Computed values

a 2-atom Co cluster on Si(111), with one CH3 on each top Si atom, lowest form found, unreacted with the surface by r²SCAN+rVV10 (remark: this method missed its lab check; may include a change of the surface itself; an atom lies within the surface; a much lower form may have been missed; the flat form isn't level) => binding energy per atom against free atoms (positive if bound) 3.45 eV
a 3-atom Sb cluster on bare NiSi(010), in the setting Pnma, whose b is the shortest axis, lowest form found, including any reaction with the surface by r²SCAN+rVV10 (remark: this method missed its lab check; it reacts with the surface, and a lower structure may well be missing; the thin slab distorts; the surface is metastable, as it has a lower form) => binding energy per atom against free atoms (positive if bound) 3.71 eV
2-atom Ni cluster on the bare GaAs(110) surface, lowest-energy configuration found, surface reaction allowed by rev-vdW-DF2 (remark: the same calculation in r2SCAN+rVV10 missed its lab check; an atom lies within the surface; it reacts with the surface, and a lower structure may well be missing; the program warned about an electronic state) => binding energy per atom against free atoms (positive if bound) 3.92 eV
a 5-atom Sn cluster on bare cubic TaN(100), distorted, lowest form found, unreacted with the surface by PBEsol (remark: the same calculation in r2SCAN+rVV10 missed its lab check; the program warned about an electronic state; a soft, vacancy-free slab, unlike the real crystal) => binding energy per atom against free atoms (positive if bound) 3.63 eV